First-principles data

hybrid DFT (HSE06) gives Na₃Cd₄VS₈ (P4̄, tetragonal) a theoretical band gap Eg of 1.88 eV.
r²SCAN+U gives Ba3Ni2SeO9 (R3m) a magnetic moment per atom of 0.00 μB per atom.
DFT (r2SCAN) predicts that BaTa5Ni3 (R-3m) (remark: the magnetic order is undecided) has a magnetic moment per atom of 0.08 μB per atom.
r²SCANh predicts that Li6Mg6GaAlP8 (F-43m) has a mean atomic volume of 18.6 Å^3/atom.
DFT (r2SCAN) predicts that Y₂Mn₂Ni (Cmce, orthorhombic) has a magnetic moment per atom of 1.25 μB per atom.
hybrid DFT (HSE06) gives K₈MnGa₄Al₃O₁₆(OH)₄ (P1, triclinic) a theoretical band gap Eg of 1.76 eV.
r²SCAN+rVV10 predicts that SnGeTe₂ (Pm, monoclinic) has a theoretical band gap Eg of 0.14 eV.
DFT (r2SCAN) predicts that KBiIrO₆ (P312, trigonal) (remark: the magnetic order is undecided) has a maximum local moment m_max of 0.93 μ_B and a saturation magnetization of 0.00 T.
DFT (r2SCAN) gives BaHg₂(AsO₄)₂ (101̄) (P1̄, triclinic) a surface energy σ of 0.60 J/m^2.
DFT (r2SCAN) gives Ti₄Mo (Fmmm, orthorhombic) a maximum local moment m_max of 0.84 μ_B, a saturation magnetization of 0.00 T, an absolute DOS spin polarization at EF of 0.00 % and a FM stabilisation energy against the most favourable competing order of -4.8 meV per magnetic atom.
r²SCAN+rVV10 predicts that MgZrAs2Se6 (P-3m1) has a theoretical smallest valence-to-conduction band separation at the same k-point of 0.96 eV.
DFT (r2SCAN) predicts that ZnScN (P3, trigonal) has a magnetic moment per atom of 0.00 μB per atom.